Calculated properties

r2SCAN-D4//ωB97X-D3(BJ) run on gaseous Si(nBu)Cl3, name: butyltrichlorosilane (remark: not checked against measurements) finished: vertical ionisation energy (VIE) = 10.11 eV, IE_ad = 9.49 eV, vertical detachment energy (VDE) of the anion = 2.54 eV
PBE0-D3(BJ)//ωB97X-D3(BJ) run on gaseous GeF3I, name: trifluoroiodogermane finished: vertical ionisation energy (VIE) = 11.02 eV